Task: estimate the r2SCAN+rVV10 result for MoW2O9 [Cmmm] (remark: doubtful: the cell and its end members may not have kept one structure).
Answer: mixing energy relative to WO3 and MoO3 in the P6/mmm structure 0.972 meV atom⁻¹

Q: What does r2SCAN give for Mo2WO9 [Cmmm] (remark: doubtful: the cell and its end members may not have kept one structure)?
A: The mixing energy relative to WO3 and MoO3 in the P6/mmm structure is 0.937 meV atom⁻¹.